DFT results

the reaction Ru(C2H5)* → Ru(CH3CH)* + H* on Ru(10-15) was studied in optB88-vdW//rev-vdW-DF2 (remark: the same calculation in rev-vdW-DF2 missed its lab check), where its barrier height from the adsorbed reactant to the transition state equals 0.41 eV.